{"compound": "Hf2PbBaO6", "space_group": "Pmm2", "method": "SevenNet-0 (machine-learned potential)", "E_f [eV/atom]": -3.0}
{"compound": "AlGa7N8", "space_group": "P3m1", "method": "PBE", "remark": "doubtful: it includes the strain energy of another functional's geometry", "E_f [eV/atom]": -0.6}